Calculated properties

Q: What does DFT (r2SCAN) give for MgAgAs-type LuAuSn?
A: The centre of the filled Au d states is -5.86 eV.

Q: What does DFT (r2SCAN) give for PdPtAu in P4/nmm?
A: The centre of the filled Au d states is -4.08 eV.

Task: estimate the DFT (r2SCAN) result for orthorhombic SrAuIn in Pnma, no. 62.
Answer: centre of the filled Au d states -4.78 eV

Task: estimate the r2SCAN+rVV10 result for L12 Pd3Au in Pm-3m.
Answer: centre of the filled Au d states -3.97 eV